Relaxed structures from a DFT study of V on Si's site at the Si core of the Frank partial of vacancy type in SiC (P63mc)

They can include metastable forms and reference structures, such as a clean host or a free molecule. Learned potentials proposed many of the starting structures, and made any amorphous part.

The defect in the dipole's cell (C360Si359V, net moment 1 μB), relaxed in r2SCAN:
720
Lattice="15.9459 -19.0004 0.0069 16.0182 19.0004 0.1043 0 0 12.3107" pbc="T T T"
Si 19.473 -8.431 0.048
C 14.192 -6.49 0.049
C 21.253 -8.989 0.053
Si 24.797 -8.024 0.067
C 19.478 -6.543 0.07
Si 15.977 -5.93 0.067
Si 21.233 -5.858 0.072
C 16.023 -4.06 0.102
C 21.246 -3.993 0.089
C 10.705 -3.709 0.066
Si 17.785 -3.439 0.106
Si 12.543 -3.337 0.102
C 17.858 -1.565 0.143
Si 21.302 -0.915 0.117
C 8.988 2.868 0.119
C 19.488 3.419 0.15
Si 21.251 3.971 0.141
Si 16.029 4.058 0.15
C 10.689 5.61 0.115
Si 7.12 5.752 0.066
C 21.279 5.835 0.107
C 16.009 5.932 0.121
Si 12.457 6.381 0.118
Si 17.77 6.57 0.113
C 7.129 7.661 0.064
C 12.467 8.261 0.096
C 17.769 8.462 0.09
Si 10.659 8.692 0.087
Si 15.992 9.08 0.09
C 10.661 10.576 0.067
C 12.685 -1.511 0.184
Si 10.975 -0.869 0.234
Si 16.12 -0.935 0.156
C 16.116 0.931 0.188
Si 19.511 1.549 0.203
Si 14.382 1.552 0.204
C 14.29 3.412 0.16
Si 10.732 3.751 0.153
C 11.039 0.92 0.292
C 21.231 0.909 0.262
Si 9.219 1.027 0.397
Si 6.356 0.231 1.223
C 4.495 -0.357 1.345
C 7.996 -3.32 1.406
C 2.63 -2.902 1.445
Si 4.458 -2.306 1.418
Si 0.8 0.326 1.427
C 25.424 0.434 1.394
C 16.793 -16.75 1.471
C 18.623 -14.197 1.52
C 13.246 -14.03 1.503
Si 15.041 -13.482 1.514
Si 20.41 -13.514 1.548
C 15.046 -11.566 1.543
C 9.731 -11.109 1.519
Si 13.287 -10.825 1.537
C 7.944 -8.394 1.502
Si 11.512 -8.151 1.539
C 6.164 -5.678 1.477
Si 7.969 -5.227 1.462
C 30.91 -0.302 1.542
Si 27.277 0.55 1.497
C 6.351 2.288 1.479
Si 2.671 2.88 1.47
C 20.404 -11.584 1.574
Si 18.61 -10.993 1.561
C 18.598 -9.094 1.58
C 13.265 -8.933 1.555
C 23.924 -8.737 1.601
Si 16.829 -8.456 1.576
Si 22.12 -8.292 1.595
C 16.84 -6.567 1.602
C 22.12 -6.419 1.609
C 11.516 -6.268 1.556
Si 18.605 -5.936 1.612
Si 13.335 -5.833 1.591
Si 23.866 -5.669 1.601
C 18.638 -4.064 1.639
C 13.392 -3.984 1.636
C 23.841 -3.822 1.6
Si 15.175 -3.418 1.647
Si 20.387 -3.405 1.639
Si 9.814 -3.011 1.609
Si 25.485 -2.86 1.59
C 29.117 -2.926 1.57
V 24.014 -0.873 1.562
C 27.407 2.536 1.57
Si 29.215 3.04 1.579
Si 8.038 3.312 1.631
Si 23.883 3.77 1.58
C 8.031 5.223 1.617
C 23.936 5.622 1.594
Si 25.755 5.99 1.604
Si 9.777 6.104 1.646
Si 20.417 6.498 1.641
C 9.797 7.989 1.628
Si 7.982 8.383 1.605
C 15.122 8.426 1.633
C 20.419 8.382 1.621
Si 23.995 8.715 1.61
Si 13.328 8.948 1.63
Si 18.657 9.074 1.624
C 13.318 10.849 1.608
C 18.643 10.973 1.606
Si 11.51 11.314 1.602
Si 22.202 11.41 1.602
Si 16.86 11.633 1.604
C 11.496 13.233 1.59
C 16.843 13.556 1.584
Si 13.221 14.097 1.583
Si 18.64 14.173 1.577
Si 14.98 16.759 1.557
C 15.268 -1.554 1.694
C 20.471 -1.545 1.678
Si 13.542 -0.915 1.721
Si 18.713 -0.939 1.688
C 18.684 0.926 1.741
Si 16.949 1.562 1.726
C 11.677 3.324 1.704
C 22.103 3.319 1.68
C 16.892 3.439 1.692
Si 13.407 3.993 1.694
Si 18.639 4.053 1.685
C 13.371 5.846 1.661
C 18.641 5.929 1.655
Si 15.124 6.539 1.656
C 9.946 -1.179 1.801
C 13.562 0.928 1.754
Si 11.823 1.509 1.806
Si 22.157 1.46 1.815
C 8.761 -0.068 2.046
C 7.281 -0.56 2.611
Si 7.179 -2.512 2.9
Si 3.571 0.306 2.918
Si 24.59 1.216 2.904
C 14.059 -16.686 3.01
Si 15.887 -16.094 3.017
C 15.921 -14.169 3.048
Si 12.387 -13.301 3.046
Si 8.846 -7.854 3.041
C 8.83 -5.954 3.019
Si 5.313 -4.95 3.008
C 5.346 -3.005 2.968
C 1.726 -0.323 2.957
C 3.592 2.239 3
Si 5.408 2.911 3.027
Si 17.719 -13.553 3.063
C 17.72 -11.634 3.093
C 12.384 -11.388 3.071
Si 15.945 -10.967 3.088
Si 21.266 -10.879 3.12
Si 10.637 -10.575 3.061
C 15.935 -9.073 3.109
C 21.253 -8.989 3.128
C 10.599 -8.683 3.071
Si 14.177 -8.368 3.101
Si 19.472 -8.432 3.126
Si 24.797 -8.025 3.137
C 14.192 -6.49 3.127
C 19.477 -6.545 3.148
C 24.797 -6.148 3.133
Si 15.977 -5.93 3.145
Si 10.658 -5.574 3.095
Si 26.516 -5.238 3.128
C 10.705 -3.709 3.144
C 26.487 -3.297 3.121
Si 28.17 -2.319 3.105
C 28.106 -0.259 3.06
Si 29.988 0.361 3.084
C 24.704 3.054 3.094
Si 26.563 3.314 3.114
C 5.387 4.875 3.079
C 26.603 5.236 3.14
Si 7.12 5.752 3.143
Si 23.078 6.315 3.14
C 7.129 7.66 3.142
C 23.079 8.192 3.147
C 10.661 10.576 3.142
C 21.305 10.841 3.143
C 15.975 10.983 3.147
Si 14.175 11.558 3.143
Si 19.539 11.583 3.141
C 14.15 13.499 3.124
C 19.529 13.504 3.12
Si 15.932 14.19 3.12
C 15.908 16.119 3.099
Si 17.732 16.751 3.086
Si 21.23 -5.861 3.153
C 16.023 -4.06 3.18
C 21.241 -3.999 3.173
Si 17.786 -3.439 3.185
Si 12.543 -3.337 3.179
Si 22.974 -3.304 3.151
C 17.859 -1.566 3.224
C 23.074 -1.443 3.216
Si 16.121 -0.935 3.235
Si 21.311 -0.919 3.246
C 8.988 2.868 3.196
C 14.291 3.412 3.238
C 19.493 3.417 3.226
Si 10.732 3.75 3.23
Si 21.255 3.968 3.215
Si 16.03 4.058 3.227
C 10.689 5.61 3.192
C 21.281 5.833 3.179
C 16.01 5.932 3.199
Si 12.457 6.381 3.195
Si 17.771 6.57 3.19
C 12.467 8.261 3.173
C 17.769 8.462 3.167
Si 10.659 8.692 3.164
Si 21.323 8.949 3.155
Si 15.992 9.08 3.168
C 12.684 -1.511 3.262
Si 10.975 -0.869 3.311
C 16.118 0.93 3.266
Si 19.539 1.549 3.284
Si 14.383 1.552 3.282
C 11.039 0.92 3.37
C 21.282 0.912 3.353
Si 9.219 1.026 3.474
Si 6.356 0.231 4.301
C 4.495 -0.357 4.423
C 16.792 -16.751 4.55
Si 7.968 -5.227 4.54
C 7.996 -3.32 4.484
C 2.63 -2.902 4.523
Si 4.458 -2.307 4.496
Si 0.8 0.325 4.507
C 25.311 0.433 4.482
Si 2.671 2.88 4.548
C 18.623 -14.198 4.598
C 13.239 -14.038 4.581
Si 15.037 -13.487 4.592
Si 20.41 -13.515 4.625
C 15.044 -11.569 4.62
C 9.732 -11.106 4.597
Si 18.61 -10.994 4.639
Si 13.287 -10.825 4.614
C 13.265 -8.933 4.632
C 7.944 -8.393 4.579
Si 11.512 -8.151 4.616
C 11.516 -6.268 4.634
C 6.164 -5.678 4.554
C 29.116 -2.928 4.648
Si 24.217 -1.104 4.647
C 30.91 -0.304 4.624
Si 27.225 0.523 4.582
C 6.351 2.288 4.557
C 27.379 2.516 4.648
Si 14.979 16.757 4.636
C 20.404 -11.584 4.651
C 18.598 -9.095 4.658
C 23.926 -8.738 4.676
Si 16.829 -8.456 4.655
Si 22.118 -8.301 4.673
C 16.84 -6.568 4.681
C 22.116 -6.433 4.687
Si 18.605 -5.937 4.69
Si 13.335 -5.834 4.668
Si 23.864 -5.706 4.679
C 18.636 -4.065 4.719
C 13.391 -3.984 4.714
C 23.844 -3.89 4.679
Si 15.175 -3.419 4.725
Si 20.383 -3.405 4.721
Si 9.814 -3.012 4.686
Si 25.494 -2.97 4.671
Si 29.2 3.027 4.657
Si 8.038 3.312 4.709
Si 23.881 3.781 4.66
C 8.031 5.223 4.695
C 23.938 5.63 4.667
C 13.371 5.845 4.738
C 18.642 5.928 4.732
Si 25.757 5.995 4.682
Si 9.778 6.103 4.723
Si 15.125 6.539 4.734
Si 20.418 6.498 4.717
C 9.798 7.988 4.705
Si 7.984 8.382 4.682
C 15.123 8.426 4.711
C 20.42 8.382 4.697
Si 23.995 8.716 4.687
Si 13.329 8.948 4.708
Si 18.657 9.074 4.701
C 13.318 10.849 4.685
C 18.643 10.973 4.684
Si 11.509 11.311 4.677
Si 22.202 11.411 4.68
Si 16.86 11.633 4.682
C 11.493 13.231 4.662
C 16.843 13.556 4.662
Si 13.219 14.095 4.659
Si 18.64 14.172 4.655
C 15.267 -1.554 4.772
C 20.455 -1.546 4.773
Si 13.541 -0.915 4.798
Si 18.708 -0.938 4.772
C 13.561 0.928 4.83
C 18.693 0.927 4.816
Si 16.954 1.563 4.802
C 11.677 3.324 4.781
C 22.097 3.346 4.762
C 16.894 3.439 4.768
Si 13.408 3.993 4.771
Si 18.642 4.052 4.762
C 9.945 -1.179 4.879
Si 11.823 1.509 4.883
Si 22.177 1.5 4.936
C 8.761 -0.068 5.123
C 7.281 -0.56 5.689
Si 24.494 1.263 5.939
C 5.346 -3.005 6.046
Si 7.179 -2.512 5.978
C 1.726 -0.324 6.035
Si 3.571 0.306 5.996
C 14.05 -16.692 6.088
Si 15.881 -16.097 6.094
C 15.918 -14.172 6.126
Si 17.717 -13.554 6.141
Si 12.386 -13.3 6.124
C 12.385 -11.387 6.149
Si 10.638 -10.574 6.139
C 10.599 -8.682 6.149
Si 8.846 -7.854 6.118
C 8.83 -5.954 6.097
Si 5.313 -4.95 6.085
C 28.081 -0.272 6.137
C 3.592 2.239 6.078
Si 5.408 2.91 6.105
C 17.719 -11.635 6.171
Si 15.944 -10.969 6.165
Si 21.266 -10.881 6.199
C 15.935 -9.074 6.186
C 21.253 -8.993 6.206
Si 14.176 -8.368 6.179
Si 19.473 -8.433 6.203
Si 24.8 -8.036 6.218
C 14.191 -6.49 6.205
C 19.478 -6.545 6.226
C 24.801 -6.165 6.216
Si 15.977 -5.931 6.223
Si 21.234 -5.864 6.229
Si 10.658 -5.574 6.172
Si 26.521 -5.259 6.213
C 21.248 -3.998 6.248
C 10.704 -3.71 6.221
Si 22.988 -3.316 6.217
C 26.494 -3.329 6.207
Si 28.165 -2.331 6.184
C 23.147 -1.42 6.208
Si 29.975 0.355 6.161
C 24.705 3.084 6.18
Si 26.552 3.319 6.196
C 5.386 4.875 6.157
C 26.606 5.241 6.217
Si 7.12 5.751 6.221
Si 23.078 6.319 6.218
C 7.129 7.66 6.219
C 23.079 8.195 6.224
C 17.769 8.462 6.245
Si 10.661 8.688 6.241
Si 21.323 8.949 6.233
Si 15.992 9.079 6.245
C 10.665 10.57 6.22
C 21.305 10.841 6.221
C 15.975 10.983 6.224
Si 14.175 11.556 6.22
Si 19.539 11.583 6.219
C 14.148 13.497 6.202
C 19.529 13.504 6.198
Si 15.931 14.188 6.197
C 15.908 16.118 6.177
Si 17.732 16.75 6.164
C 16.022 -4.061 6.258
Si 17.784 -3.438 6.263
Si 12.543 -3.337 6.257
C 17.853 -1.566 6.304
C 12.683 -1.511 6.339
Si 16.118 -0.935 6.313
Si 21.346 -0.917 6.304
C 16.118 0.931 6.34
C 8.988 2.868 6.274
C 14.291 3.412 6.315
C 19.493 3.418 6.305
Si 10.732 3.75 6.308
Si 21.251 3.98 6.297
Si 16.03 4.058 6.304
C 10.689 5.61 6.27
C 21.279 5.842 6.259
C 16.01 5.931 6.276
Si 12.458 6.38 6.273
Si 17.772 6.569 6.268
C 12.469 8.258 6.251
Si 10.974 -0.869 6.388
C 11.038 0.92 6.447
C 21.275 0.913 6.439
Si 19.537 1.548 6.365
Si 14.383 1.552 6.358
Si 9.219 1.027 6.552
Si 6.356 0.23 7.378
C 4.496 -0.357 7.501
C 25.263 0.454 7.529
C 16.789 -16.752 7.627
C 6.164 -5.678 7.632
Si 7.968 -5.227 7.618
C 7.996 -3.32 7.562
C 2.63 -2.903 7.601
Si 4.458 -2.307 7.574
Si 0.797 0.324 7.584
Si 27.193 0.527 7.65
C 6.351 2.288 7.635
Si 2.67 2.879 7.625
C 18.622 -14.199 7.676
C 13.237 -14.04 7.658
Si 15.035 -13.489 7.67
Si 20.41 -13.515 7.703
C 15.043 -11.571 7.698
C 20.403 -11.585 7.729
C 9.732 -11.105 7.675
Si 18.609 -10.995 7.717
Si 13.287 -10.825 7.692
C 18.598 -9.095 7.736
C 13.264 -8.933 7.71
Si 16.828 -8.457 7.732
C 7.944 -8.394 7.657
Si 11.512 -8.151 7.694
C 11.516 -6.268 7.712
Si 13.335 -5.834 7.746
Si 25.495 -2.973 7.749
C 29.114 -2.932 7.727
Si 24.222 -1.104 7.703
C 30.903 -0.306 7.7
C 27.372 2.516 7.725
Si 29.194 3.024 7.735
Si 23.881 3.791 7.739
C 23.936 5.638 7.747
C 11.497 13.22 7.746
C 16.842 13.555 7.739
Si 13.219 14.091 7.739
Si 18.64 14.172 7.732
Si 14.977 16.755 7.714
C 23.926 -8.742 7.756
Si 22.118 -8.303 7.751
C 16.84 -6.568 7.758
C 22.117 -6.435 7.765
Si 18.606 -5.937 7.767
Si 23.865 -5.709 7.756
C 18.639 -4.064 7.795
C 13.39 -3.984 7.792
C 23.843 -3.891 7.754
Si 15.173 -3.419 7.802
Si 20.388 -3.406 7.794
Si 9.814 -3.012 7.764
C 15.263 -1.554 7.848
C 20.475 -1.546 7.831
Si 18.716 -0.939 7.842
Si 8.038 3.312 7.787
C 16.893 3.439 7.846
C 22.094 3.352 7.841
Si 13.407 3.993 7.849
Si 18.64 4.053 7.84
C 8.031 5.223 7.773
C 13.371 5.845 7.816
C 18.642 5.929 7.81
Si 25.757 5.997 7.76
Si 9.778 6.103 7.801
Si 15.125 6.539 7.811
Si 20.418 6.502 7.796
C 9.799 7.987 7.783
Si 7.984 8.379 7.761
C 15.124 8.425 7.788
C 20.42 8.385 7.776
Si 23.995 8.715 7.765
Si 13.33 8.946 7.786
Si 18.657 9.074 7.779
C 13.32 10.846 7.763
C 18.643 10.973 7.762
Si 11.511 11.305 7.758
Si 22.202 11.41 7.758
Si 16.859 11.633 7.759
Si 13.539 -0.914 7.876
C 13.56 0.928 7.907
C 18.686 0.926 7.892
Si 16.95 1.562 7.878
C 11.677 3.325 7.859
C 9.945 -1.179 7.957
Si 11.822 1.509 7.96
Si 22.162 1.506 8.024
C 8.761 -0.068 8.201
C 7.281 -0.56 8.767
Si 24.474 1.268 9.014
C 5.346 -3.005 9.123
Si 7.179 -2.512 9.056
C 1.726 -0.325 9.111
Si 3.571 0.306 9.073
C 14.047 -16.692 9.164
Si 15.88 -16.097 9.171
C 15.918 -14.172 9.204
Si 17.717 -13.555 9.218
Si 12.385 -13.301 9.202
C 17.719 -11.635 9.249
C 12.385 -11.387 9.227
Si 15.944 -10.97 9.243
Si 10.638 -10.575 9.217
C 10.599 -8.683 9.227
Si 8.846 -7.855 9.197
C 8.83 -5.954 9.175
Si 5.313 -4.95 9.163
C 28.065 -0.271 9.209
Si 29.968 0.356 9.235
C 3.592 2.238 9.155
Si 5.408 2.91 9.182
C 5.386 4.875 9.235
Si 17.732 16.75 9.241
Si 21.266 -10.881 9.277
C 15.935 -9.074 9.264
C 21.253 -8.993 9.285
Si 14.176 -8.368 9.256
Si 19.473 -8.433 9.281
Si 24.799 -8.035 9.297
C 14.191 -6.49 9.282
C 19.478 -6.545 9.303
C 24.8 -6.164 9.296
Si 15.977 -5.931 9.3
Si 21.233 -5.864 9.306
Si 10.658 -5.574 9.25
Si 26.521 -5.26 9.292
C 16.022 -4.061 9.335
C 21.247 -3.998 9.324
C 10.704 -3.71 9.299
Si 17.784 -3.439 9.338
Si 12.543 -3.337 9.335
Si 22.986 -3.315 9.29
C 26.493 -3.331 9.285
Si 28.161 -2.331 9.261
C 23.141 -1.419 9.251
C 24.703 3.085 9.258
Si 26.548 3.318 9.273
C 26.605 5.241 9.294
C 10.689 5.61 9.348
Si 7.12 5.751 9.299
C 21.278 5.843 9.339
Si 23.078 6.317 9.3
Si 17.771 6.57 9.346
C 7.129 7.66 9.298
C 23.079 8.193 9.304
C 12.469 8.258 9.329
C 17.769 8.462 9.323
Si 10.661 8.688 9.32
Si 21.323 8.949 9.312
Si 15.992 9.079 9.323
C 10.664 10.571 9.3
C 21.305 10.841 9.299
C 15.975 10.983 9.303
Si 14.175 11.556 9.299
Si 19.539 11.583 9.297
C 14.148 13.497 9.281
C 19.529 13.504 9.275
Si 15.931 14.188 9.275
C 15.908 16.117 9.254
C 17.852 -1.566 9.372
C 12.683 -1.511 9.417
Si 16.117 -0.935 9.386
Si 21.341 -0.918 9.372
C 16.113 0.931 9.417
Si 19.523 1.548 9.441
Si 14.38 1.552 9.435
C 8.988 2.868 9.351
C 14.29 3.412 9.393
C 19.49 3.419 9.384
Si 10.732 3.75 9.386
Si 21.249 3.982 9.375
Si 16.029 4.058 9.382
C 16.01 5.932 9.354
Si 12.458 6.379 9.351
Si 10.974 -0.869 9.467
C 11.039 0.92 9.525
C 21.254 0.909 9.513
Si 9.219 1.027 9.63
Si 6.356 0.23 10.456
C 7.996 -3.32 10.64
C 4.496 -0.357 10.578
C 25.258 0.451 10.601
C 16.791 -16.751 10.703
C 13.237 -14.04 10.736
Si 15.036 -13.488 10.747
C 7.944 -8.394 10.735
C 6.164 -5.678 10.71
Si 7.969 -5.227 10.695
C 2.63 -2.903 10.678
Si 4.458 -2.307 10.651
Si 0.799 0.325 10.659
Si 27.193 0.529 10.729
C 6.351 2.288 10.712
Si 2.671 2.88 10.702
C 18.623 -14.198 10.753
Si 20.41 -13.515 10.781
C 15.043 -11.57 10.776
C 20.404 -11.584 10.807
C 9.731 -11.108 10.752
Si 18.61 -10.994 10.794
Si 13.286 -10.825 10.77
C 18.598 -9.094 10.813
C 13.264 -8.933 10.788
C 23.926 -8.738 10.836
Si 16.828 -8.457 10.809
Si 22.118 -8.3 10.829
Si 11.512 -8.151 10.772
C 16.84 -6.568 10.835
C 22.116 -6.432 10.843
C 11.516 -6.268 10.789
Si 18.605 -5.937 10.845
Si 13.335 -5.833 10.824
Si 23.864 -5.704 10.834
C 23.844 -3.886 10.83
Si 9.814 -3.011 10.842
Si 25.493 -2.966 10.825
C 29.114 -2.929 10.803
Si 24.214 -1.102 10.754
C 30.908 -0.304 10.772
C 27.372 2.514 10.802
Si 29.195 3.024 10.813
Si 23.882 3.774 10.822
C 23.937 5.626 10.83
Si 25.757 5.993 10.838
Si 7.984 8.382 10.839
Si 23.995 8.715 10.844
C 13.318 10.848 10.842
C 18.643 10.973 10.839
Si 11.509 11.311 10.838
Si 22.202 11.41 10.836
Si 16.859 11.633 10.837
C 11.493 13.23 10.829
C 16.843 13.555 10.817
Si 13.219 14.095 10.817
Si 18.64 14.172 10.81
Si 14.978 16.756 10.79
C 18.635 -4.066 10.871
C 13.391 -3.984 10.869
Si 15.175 -3.418 10.88
Si 20.382 -3.407 10.868
C 15.267 -1.554 10.926
C 20.449 -1.55 10.891
Si 18.702 -0.938 10.912
Si 8.038 3.312 10.864
C 11.677 3.324 10.937
C 22.094 3.344 10.916
C 16.89 3.44 10.924
Si 13.407 3.993 10.927
Si 18.638 4.054 10.918
C 8.031 5.223 10.851
C 13.371 5.845 10.895
C 18.641 5.929 10.888
Si 9.778 6.103 10.879
Si 15.125 6.539 10.889
Si 20.417 6.5 10.876
C 9.798 7.988 10.861
C 15.123 8.426 10.866
C 20.419 8.383 10.855
Si 13.329 8.947 10.864
Si 18.657 9.074 10.858
C 9.946 -1.179 11.035
Si 13.541 -0.914 10.954
C 13.562 0.928 10.986
C 18.672 0.927 10.967
Si 11.823 1.509 11.038
Si 16.942 1.563 10.955
Si 22.147 1.496 11.083
C 8.761 -0.068 11.279
C 7.281 -0.56 11.844
Si 7.179 -2.511 12.133
Si 24.468 1.225 12.107
C 14.057 -16.687 12.24
Si 15.885 -16.094 12.248
Si 5.313 -4.95 12.241
C 5.346 -3.005 12.201
C 23.081 -1.424 12.243
C 1.726 -0.324 12.188
Si 3.571 0.306 12.15
C 3.592 2.239 12.233
C 15.921 -14.169 12.281
Si 17.719 -13.553 12.295
Si 12.385 -13.302 12.279
C 17.72 -11.634 12.326
C 12.384 -11.388 12.304
Si 15.945 -10.968 12.32
Si 10.637 -10.576 12.294
C 15.935 -9.073 12.341
C 10.599 -8.683 12.304
Si 14.177 -8.368 12.334
Si 8.846 -7.854 12.274
C 8.83 -5.954 12.252
Si 10.658 -5.574 12.328
Si 28.168 -2.319 12.338
C 28.099 -0.262 12.279
Si 29.984 0.36 12.308
Si 5.408 2.91 12.26
C 24.706 3.053 12.348
C 5.387 4.875 12.312
C 15.908 16.119 12.331
Si 17.732 16.751 12.319
Si 21.266 -10.879 12.355
C 24.797 -6.147 12.378
Si 26.516 -5.238 12.376
Si 22.981 -3.294 12.359
C 26.488 -3.298 12.369
Si 26.554 3.309 12.354
C 26.604 5.235 12.372
Si 23.078 6.313 12.377
C 23.079 8.191 12.381
Si 21.323 8.948 12.39
C 21.305 10.84 12.377
C 15.975 10.983 12.38
Si 14.175 11.558 12.376
Si 19.539 11.583 12.374
C 14.149 13.499 12.358
C 19.529 13.504 12.353
Si 15.931 14.189 12.353
